Calculated properties

Q: What does DFT (r2SCAN) give for Ir2 Mn1 W1 [P4/mmm] (remark: metallic, and in good metals electrons carry most of the heat)?
A: The bulk over shear modulus is 1.62, the longitudinal sound speed is 5.29 km/s, the transverse sound speed is 3.08 km/s, the mean sound speed is 3.41 km/s, the Debye temperature is 421 K and the minimum lattice thermal conductivity is 1.1 W/(m K).